Calculated properties

| formula | space group | method | minimum optical phonon frequency ω_min at the Γ point (imaginary modes negative) [1/cm] |
|---|---|---|---|
| SrCaGaSbO6 | I-4 | MACE-MPA-0 (machine-learned potential) | -106.9 |